Computed values

(11-20)-oriented Nb$_2$C surface (P-3m1, no. 164), d$_{slab}$ = 4.7 Å by optB88-vdW => average DOS within approximately ±0.2 eV of the Fermi level 0.900 states/eV per atom
(11-20)-oriented AgCuZn$_2$ surface (R-3m, no. 166), d$_{slab}$ = 6.9 Å by vdW-DF-C09 (remark: doubtful) => average DOS within approximately ±0.2 eV of the Fermi level 0.401 states/eV per atom
RhAuCu2 (P4/mmm) by rVV10 => average DOS within approximately ±0.2 eV of the Fermi level 1.027 states/eV per atom, Fermi-surface average of v$_F$ 2.956 10⁵ m/s
(100)-oriented Ti$_2$Mo$_2$N$_3$ surface (I4/mmm, no. 139), d$_{slab}$ = 8.4 Å by vdW-DF3-opt1 => average DOS within approximately ±0.2 eV of the Fermi level 0.512 states/eV per atom
LaIn, (110) film, about 14 Å thick, with Ga for the outermost In by DFT (LDA) => average DOS within approximately ±0.2 eV of the Fermi level 0.931 states/eV per atom
Pt$_8$In (I4/mmm, no. 139) by r²SCAN+SOC => average DOS within approximately ±0.2 eV of the Fermi level 0.954 states/eV per atom
(110)-oriented HfTiNbSn surface (P4mm, no. 99), d$_{slab}$ = 7.4 Å by DFT-PBEsol => average DOS within approximately ±0.2 eV of the Fermi level 0.948 states/eV per atom
(110)-oriented SrLa$_4$Se$_5$ surface (I4/mmm, no. 139), d$_{slab}$ = 12.1 Å by DFT-r2SCAN => average DOS within approximately ±0.2 eV of the Fermi level 0.550 states/eV per atom
Ti3Ni2 (P4/mmm), (110) surface, 4.2 Å film by AM05 => average DOS within approximately ±0.2 eV of the Fermi level 1.263 states/eV per atom
VW$_2$Ge$_3$Si$_3$ (I4mm, no. 107) by vdW-DF-cx => average DOS within approximately ±0.2 eV of the Fermi level 0.306 states/eV per atom
(100)-oriented LaIrAuGa$_2$ surface (P4/nmm, no. 129), d$_{slab}$ = 6.4 Å by DFT-r2SCAN => average DOS within approximately ±0.2 eV of the Fermi level 0.543 states/eV per atom
(0001)-oriented La$_2$Pd$_6$P surface (R-3m, no. 166), d$_{slab}$ = 11.3 Å by DFT-PBEsol => average DOS within approximately ±0.2 eV of the Fermi level 0.418 states/eV per atom
MgZr$_3$Pt$_2$PdIn$_2$ (Amm2, no. 38) by v2-sregTM => average DOS within approximately ±0.2 eV of the Fermi level 0.457 states/eV per atom
half-Heusler TmNiSb by DFT-HSE06 => average DOS within approximately ±0.2 eV of the Fermi level 2.338 states/eV per atom, spin polarization ratio near the Fermi energy -97.55 %, maximum local spin moment 1.799 Bohr magnetons
(001)-oriented PdHg surface (P2$_1$3, no. 198), d$_{slab}$ = 10.4 Å by HSEsol+SOC => average DOS within approximately ±0.2 eV of the Fermi level 0.233 states/eV per atom
(10-10)-oriented Y$_4$PdZn$_2$Al surface (R-3m, no. 166), d$_{slab}$ = 7.2 Å by DFT (LDA) => average DOS within approximately ±0.2 eV of the Fermi level 0.954 states/eV per atom
Mg4La2PtPd (Amm2) by DFT-r2SCAN => average DOS within approximately ±0.2 eV of the Fermi level 0.509 states/eV per atom
(100)-oriented PtAgCu$_2$ surface (I4/mmm, no. 139), d$_{slab}$ = 8.0 Å by WC (remark: doubtful) => average DOS within approximately ±0.2 eV of the Fermi level 0.379 states/eV per atom
(11-20)-oriented V$_3$Ru$_4$Zn surface (R-3m, no. 166), d$_{slab}$ = 10.5 Å by DFT-PBEsol => average DOS within approximately ±0.2 eV of the Fermi level 0.778 states/eV per atom
(0001)-oriented TaRu$_3$ surface (P6$_3$/mmc, no. 194), d$_{slab}$ = 6.5 Å by r²SCAN+D3(BJ)-ATM => average DOS within approximately ±0.2 eV of the Fermi level 1.097 states/eV per atom
(001)-oriented NbW$_2$Mo$_8$ surface (C2/m, no. 12), d$_{slab}$ = 11.9 Å by WC => average DOS within approximately ±0.2 eV of the Fermi level 0.680 states/eV per atom
ScHf2Si2 (P4/mbm), (100) surface, 7.0 Å film by HSE03+SOC => average DOS within approximately ±0.2 eV of the Fermi level 0.729 states/eV per atom
(11-20)-oriented Ru$_2$Ir$_2$Co surface (R3m, no. 160), d$_{slab}$ = 6.7 Å by DFT-r2SCAN (remark: doubtful) => average DOS within approximately ±0.2 eV of the Fermi level 1.116 states/eV per atom, spin polarization ratio near the Fermi energy -8.75 %, maximum local spin moment 2.096 Bohr magnetons
(101)-oriented Ti$_3$Ru$_2$ surface (P4/mmm, no. 123), d$_{slab}$ = 11.9 Å by rMS-RPBEl => average DOS within approximately ±0.2 eV of the Fermi level 0.717 states/eV per atom
Ti4Pd4Zn (I4/mmm), (001) surface, 5.7 Å film by vdW-DF-cx => average DOS within approximately ±0.2 eV of the Fermi level 1.265 states/eV per atom
Ir, (0001) thin film, approx. thickness 13 Å, Ru instead of the outermost Ir by HISS+SOC => average DOS within approximately ±0.2 eV of the Fermi level 0.816 states/eV per atom
(11-20)-oriented CaAu$_2$Al surface (R-3m, no. 166), d$_{slab}$ = 8.9 Å by r²SCAN+D3(BJ)-ATM (remark: doubtful) => average DOS within approximately ±0.2 eV of the Fermi level 0.583 states/eV per atom
GeSeTe (C2/m, no. 12), free-standing 2D crystal, 1 monolayer by r²SCAN+D3(BJ)+SOC => average DOS within approximately ±0.2 eV of the Fermi level 0.381 states/eV per atom
(10-11)-oriented HfCo$_6$Si$_6$ surface (P6/mmm, no. 191), d$_{slab}$ = 7.3 Å by r²SCAN+rVV10 => average DOS within approximately ±0.2 eV of the Fermi level 0.650 states/eV per atom
(11-20)-oriented V$_2$ZnN surface (R-3m, no. 166), d$_{slab}$ = 4.3 Å by DFT-HSE06 => average DOS within approximately ±0.2 eV of the Fermi level 0.440 states/eV per atom
(110)-oriented WNi$_2$Cu surface (P4/mmm, no. 123), d$_{slab}$ = 5.6 Å by r²SCAN+rVV10 => average DOS within approximately ±0.2 eV of the Fermi level 0.612 states/eV per atom
Hf$_2$S$_3$, (010) thin film, approximately 11 Å thick by DFT-PBEsol => average DOS within approximately ±0.2 eV of the Fermi level 0.417 states/eV per atom